Computed values

Formula  Case  Theory  Remark  ⁶⁷Zn C_Q magnitude averaged over all sites [MHz]  Average magnitude of C_Q(⁶⁷Zn) for the 17 Zn atoms bonded to 4 O [MHz]  Average magnitude of C_Q(⁶⁷Zn) for the 6 Zn atoms bonded to 5 O [MHz]
amorphous InGaZnO4  24 Zn atoms, defect-free, quenched sample 1  r2SCAN  such values missed their lab check; a learned potential made the glass  22.4  22.0  18.7